First-principles data

Compound  Space group  Theory  Enthalpy of formation [eV per atom]  observed
B<sub>13</sub>Re<sub>2</sub>Ru<sub>5</sub>  No. 156  r²SCAN  -0.37  -
Fe<sub>3</sub>MoO<sub>12</sub>Sr<sub>4</sub>  No. 12  r²SCAN+U  -2.39  -
Sc<sub>2</sub>Si<sub>4</sub>V<sub>3</sub>  No. 14  GGA-PBE  -0.75  -
B27 titanium monosilicide  -  GGA-PBE  -0.77  formation enthalpy -39.2 kcal/mol (orthorhombic)
LuNaO<sub>4</sub>Pb  No. 26  r²SCAN  -2.20  -
BrClIr<sub>2</sub>Se<sub>2</sub>  No. 10  r²SCAN+rVV10  -0.44  -
triclinic As2TeSeS  P1, #1  r²SCAN+D4  -0.06  -
weberite-type CrF<sub>7</sub>Na<sub>2</sub>Ni  -  r²SCAN+U  -2.87  -